Calculated properties

Within r2SCAN, Mo₂NbW (#216) (remark: doubtful) is found to have an electronic density of states near the Fermi level (within about 0.4 eV) of 0.488 states/eV per atom.
Ca₃Pd₂Sn₃ (#2) was studied in HISS, where its electronic density of states near the Fermi level (within about 0.4 eV) equals 0.306 states/eV per atom.
Within HSE06, substitutional tungsten on the titanium site (next to 8 Al and 4 Ti) in AgAl₄Ti₃ (#10) (16.7% W) is found to have an electronic density of states near the Fermi level (within about 0.4 eV) of 0.413 states/eV per atom.
Ag₅Bi₂O₆ (#162) was studied in PBEsol, where its electronic density of states near the Fermi level (within about 0.4 eV) equals 0.294 states/eV per atom.
Within vdW-DF-cx, Hf substituting for Ti in TiRu2NiAl2 (P4mm) (1 in 4) is found to have an electronic density of states near the Fermi level (within about 0.4 eV) of 0.421 states/eV per atom.
Within optB88-vdW, substitutional calcium on the yttrium site (5-fold site) in Co₂SiY₅ (#69) (1 in 20) is found to have an electronic density of states near the Fermi level (within about 0.4 eV) of 1.001 states/eV per atom.
Within HISS, substitutional zinc on the palladium site (site 2 of 4) in Hf₂MgPd₉ (#123) (1 in 18) is found to have an electronic density of states near the Fermi level (within about 0.4 eV) of 0.143 states/eV per atom.
Hf₂RhV₃ (#166) was studied in rev-vdW-DF2, where its electronic density of states near the Fermi level (within about 0.4 eV) equals 0.913 states/eV per atom.
Within HSE06, a neutral copper-site vacancy in Ba₂CuPtSb₂ (#187) (24-atom cell) is found to have an electronic density of states near the Fermi level (within about 0.4 eV) of 0.361 states/eV per atom.
Within MS1, a neutral nitrogen-site vacancy (next to 4 In) in Al₂AsIn₄N₅ (#8) (36-atom cell) is found to have an electronic density of states near the Fermi level (within about 0.4 eV) of 0.152 states/eV per atom.
Within HSE06, substitutional arsenic on the nitrogen site (site 3 of 4) in GaIn₅N₄Sb₂ (#8) (8.33% As) is found to have an electronic density of states near the Fermi level (within about 0.4 eV) of 0.082 states/eV per atom.
Within HSE06, Rh₃Ti₂Zr (#123) is found to have an electronic density of states near the Fermi level (within about 0.4 eV) of 0.599 states/eV per atom.